compound  case  method  remark  E_TS(inhibited) − E_TS(uninhibited), each at its best site [eV]
amorphous MoO3 surface bearing 4.1 OH groups per square nanometer, a model of the native oxide on Mo metal  reaction Ru(tmm)(CO)3 → Ru(tmm)(CO)2* + CO (Ru(tmm)(CO)3 = tricarbonyl(trimethylenemethane)ruthenium) at a full inhibitor layer of 3-hexyne (bound by hexyne + H* → C6H11*; 2.7 per nm²), less one molecule per cell,, 1.46 nm² supercell  optB88-vdW//r²SCAN+rVV10  not checked against measurements; an unconfirmed saddle; one patch of a glass that a learned potential made  0.42